Calculated properties

crystal  symmetry  method  remark  enthalpy of formation [eV per atom]
Al4RhRu3  P4/mmm  DFT-LDA  doubtful: it includes the strain energy of another functional's geometry  -0.76
BaSrTaNbO6  F-43m  DFT (PBEsol)  -  -2.95
TiPd2Sn  I4/mmm  HSE06 hybrid DFT  doubtful: it includes the strain energy of another functional's geometry  -0.77
ordered Sc0.625Al0.375N  Pmmm  DFT (PBEsol)  -  -1.73